According to r²SCAN, Co3 Fe2 Ga1 (space group #164) ((0001) biaxial strain, ε = +1%) has a total magnetic moment per atom of 1.67 μB per atom.

At the HSE06 level, Co5 Mn1 Tl6 (space group #65) ((001) biaxial strain, ε = -1%) shows a total magnetic moment per atom of 1.22 μB per atom.